DFT results

TASK gives an O vacancy with added 2 Cl near the interface of amorphous Al2O3 on amorphous InGaZnO4 (0.2 Å into the amorphous InGaZnO4 from interface 1) (remark: one site in one model; the glass itself may hold the carrier; the same calculation in HSE06 missed its lab check) a Fermi level above the amorphous InGaZnO4 VBM at which charge states +2 and 0 have equal formation energy of 0.25 eV. DFT-r2SCAN gives an O vacancy with added 2 F near the interface of amorphous HfO2 on amorphous InGaZnO4 (0.0 Å into the amorphous HfO2 from interface 1) (remark: one site in one model; includes a wider rearrangement of the stack; the same calculation in HSE06 missed its lab check) a Fermi level above the amorphous InGaZnO4 VBM at which charge states +2 and 0 have equal formation energy of 0.90 eV.